DFT results

compound; space group; method; remark; energy of mixing from Sn3Ge3Se4Te2 and Sn3Ge3S4Te2 in the Cm structure [meV/atom]
Sn3Ge3SeS3Te2; Cm; DFT-LDA; doubtful: it includes the strain energy of another functional's geometry; 0.071